Computed values

Q: What does LDA + Kubo-Greenwood on PBEsol geometries give for randomly placed Br atoms on Ta sites in Ta (Im-3m) (6.0 per 100 lattice sites, atoms at rest, averaged over directions)?
A: The residual resistivity is 42.6 μΩ cm and the residual resistivity per defect concentration is 7.1 μΩ cm per % of sites.

Task: estimate the LDA + Kubo-Greenwood on PBEsol geometries result for randomly distributed substitutional Rh on Mo sites in cubic Mo (Im-3m, #229) (12.0 defects per 100 lattice sites, static lattice, directionally averaged).
Answer: residual resistivity 44.4 μΩ cm and residual resistivity per defect concentration 3.7 μΩ cm per % of sites